Calculated properties

At the r2SCAN shifted to the HSE06 gap level, ZrSrTeO6 (P-31c) shows a direct absorption onset at α = 1 μm⁻¹ of 5.33 eV, a calculated blueshift of the absorption onset from the bandgap of 0.52 eV, a direct absorption onset at α = 10 μm⁻¹ of 5.77 eV, a direct optical absorption coefficient α at λ = 589 nm of 0.00 per μm and a maximum theoretical PV efficiency for a 0.5-micrometer-thick absorber (direct absorption only) of 0.0 %.